Computed values

| Formula | System | Theory | Remark | Result |
|---|---|---|---|---|
| methylated a-SiO2 (SiOCH model) with 2.8 Si-CH3 and 1.4 OH per nm² | acetylacetone (enol) adsorbed, surface cell area 1.45 nm², p = 10 Pa | transition-state theory on ωB97M-V//r2SCAN+rVV10 | not checked against measurements; one patch of a glass that a learned potential made; the slab may have a lower form | log10 θ_mol,eq (fractional, non-reactive) at 250 °C -5.9 |
| W(110) (clean surface) | Mo(CO)6 adsorbed on a full inhibitor layer of pyrrole (bound by pyrrole → C4H4N* + ½ H2; 4.7 per nm²), less one molecule per cell,, surface cell area 1.48 nm², p = 10 Pa | transition-state theory on optB88-vdW//r2SCAN+rVV10 | not checked against measurements; with estimated vibrations | log10 θ_mol,eq (fractional, non-reactive) at 250 °C -5.5 |
| amorphous Si3N4 surface with 4.3 NH2 nm⁻² and 4.3 NH nm⁻² | HfCl4 adsorbed on a full inhibitor layer of 1,2-ethanedithiol (bound by ethanedithiol + NH2* → C2H5S2* + NH3; 3.4 per nm²), less one molecule per cell,, surface cell area 1.16 nm², p = 10 Pa | transition-state theory on r2SCAN+rVV10 | not checked against measurements; one patch of a glass that a learned potential made; the reference layer relaxed to a lower form; the slab has a lower form; with estimated vibrations | log10 θ_mol,eq (fractional, non-reactive) at 250 °C -2.1 |
| amorphous Al2O3 with 7.2 OH per nm² | MoO2Cl2 adsorbed on a full inhibitor layer of iodoethane (bound by EtI + H* → C2H5* + HI; 4.5 per nm²), less one molecule per cell,, 1.11 nm² cell, gas at 10 Pa | transition-state theory on r2SCAN+rVV10 | not checked against measurements; one patch of a glass that a learned potential made; the slab has a lower form; with estimated vibrations | log10 θ_mol,eq (fractional, non-reactive) at 400 °C -5.0 |
| Ru(0001) (clean surface) | (cyclopentadienyl)trimethoxohafnium adsorbed on a full inhibitor layer of acetylacetone (enol) (bound by Hacac → C5H7O2* + ½ H2; 2.5 per nm²), less one molecule per cell,, surface cell area 1.57 nm², p = 10 Pa | transition-state theory on rev-vdW-DF2//r2SCAN+rVV10 | not checked against measurements; with estimated vibrations | log10 θ_mol,eq (fractional, non-reactive) at 250 °C -10.6 |
| a-HfO2 with an OH site density of 6.7 sites/nm² | tetrakis(dimethylamido)hafnium adsorbed on a full inhibitor layer of 3-hexyne (bound by hexyne + H* → C6H11*; 2.5 per nm²), surface cell area 1.19 nm², p = 10 Pa | transition-state theory on HSE06-D3(BJ)//r2SCAN+rVV10 | not checked against measurements; one patch of a glass that a learned potential made; with estimated vibrations | log10 θ_mol,eq (fractional, non-reactive) at 250 °C -8.5 |
| Cu(111) (clean surface) | H2O adsorbed on a full inhibitor layer of HCOOH (bound by HCOOH → CHO2* + ½ H2; 6.7 per nm²), surface cell area 1.48 nm², p = 10 Pa | transition-state theory on rev-vdW-DF2//r2SCAN+rVV10 | r2SCAN+rVV10 missed its lab check on layers' densities and losses; includes a rearrangement of the surface | log10 θ_mol,eq (fractional, non-reactive) at 250 °C -7.9 |